Simulation summary

Formula  Space group  System  Method  Result
Ba$_2$ZnWO$_6$  Fm$\bar{3}$m, #225  600 K  DFT-r2SCAN  lattice heat conductivity 2.4 W/(m·K); isotopically pure lattice thermal conductivity 2.4 W/(m·K); lattice thermal conductivity κ$_L$ for 100 nm grains 2.2 W/(m·K); lattice thermal diffusivity (D$_{lat}$) 0.83 mm²/s; C$_V$/V 2.91 MJ/(m³ K); heat-capacity-weighted mean anharmonic linewidth relative to frequency (%) 5.4
Mn$_2$VO$_6$  P4$_2$/mnm, #136  300 K  r²SCAN+U  cubic anharmonicity of the forces at classical thermal amplitudes as a percentage of the harmonic term 13; percent of heat-carrying phonon scattering due to four-phonon processes 4; percent of lattice heat conduction due to interband phonon tunneling 2
ThTe$_2$I$_2$  C2/m, #12  600 K  r²SCAN+rVV10  phonon frequency below which 50% of the heat is carried 19 cm⁻¹; phonon frequency below which 90% of the heat is carried 53 cm⁻¹
Ca$_2$MgBiSb  Cmc2$_1$, #36  -  r²SCAN and r²SCAN+rVV10  clamped-ion dielectric permittivity ε(∞) 10.3; ε$_{ion}$ 9.17; refractive index 3.21; birefringence Δn 0.059; below-gap reflectance 0.276; electronic polarizability 27.1 Å³ per formula unit